Calculations on BaCuBiAs (100) in P4/nmm, #129 (6.5 Å thin film) with HSE06 yield a calculated energy gap of 0.00 eV.
Calculations on substitutional N on the As site in Al3PAsSb in C222, #21 (with 12.5% nitrogen) with LDA yield a calculated largest gap near E_F of 0.804 eV and a calculated ε(lowest unoccupied) − ε(highest occupied) of 0.804 eV.